Computed values

formula & symmetry & case & theory & remark & enthalpy of dissolution of the solute from its elemental form [eV] \\
\hline
LaNi₂Al₃ & Cmcm & silicon dissolved at low concentration & r2SCAN & it replaces Al; with a chemical potential of -0.96 eV for the replaced atom & -1.24 \\
V₂AlC MAX phase & P6₃/mmc & iridium dissolved at low concentration & r2SCAN & it replaces Al; with a chemical potential of -0.67 eV for the replaced atom & -0.65 \\
1T-VS₂ & - & silicon dissolved at low concentration & r2SCAN+rVV10 & it replaces V; with a chemical potential of -3.08 eV for the replaced atom & -1.81 \\
DyFeC2 & Amm2 & dilute Al solute & r2SCAN & it replaces Fe; with a chemical potential of 0.0 eV for the replaced atom & 0.47 \\
NbVP & Pnma & dilute O incorporated on the P sublattice & r2SCAN & with a chemical potential of -2.75 eV for the replaced atom & -2.08 \\
Ni₃Rh₃S₈ & R3̄m & iridium dissolved at low concentration & r2SCAN & it replaces Rh; with a chemical potential of -0.93 eV for the replaced atom & -0.63 \\
Ni₂HfSb & P6₃/mmc & tin dissolved at low concentration & r2SCAN & it replaces Sb; with a chemical potential of -0.44 eV for the replaced atom & -0.28 \\
C11b MoSi₂ & - & antimony dissolved at low concentration & r2SCAN & it replaces Si; with a chemical potential of -0.55 eV for the replaced atom & 1.76 \\